First-principles data

ScCu6Ga4 (space group P-6m2) was studied in r2SCAN meta-GGA, where its average volume of scandium atoms by Bader partitioning equals 12.5 Å^3, its average volume of copper atoms by Bader partitioning equals 13.8 Å^3 and its average volume of gallium atoms by Bader partitioning equals 15.2 Å^3. Zr6C2NSe3 (space group C2/m) was studied in r2SCAN meta-GGA, where its average volume of zirconium atoms by Bader partitioning equals 13.3 Å^3, its average volume of carbon atoms by Bader partitioning equals 15.2 Å^3, its average volume of nitrogen atoms by Bader partitioning equals 13.6 Å^3 and its average volume of selenium atoms by Bader partitioning equals 24.6 Å^3. Ti₄SnC₂Te (space group P6̄m2, #187) was studied in r2SCAN meta-GGA, where its average volume of titanium atoms by Bader partitioning equals 9.8 Å^3, its average volume of tin atoms by Bader partitioning equals 27.3 Å^3, its average volume of carbon atoms by Bader partitioning equals 14.4 Å^3 and its average volume of tellurium atoms by Bader partitioning equals 25.2 Å^3. Within r2SCAN meta-GGA, Fe₁₀AlB₃ (space group Fm3̄m, #225) is found to have an average volume of iron atoms by Bader partitioning of 11.6 Å^3, an average volume of aluminum atoms by Bader partitioning of 8.3 Å^3 and an average volume of boron atoms by Bader partitioning of 8.9 Å^3.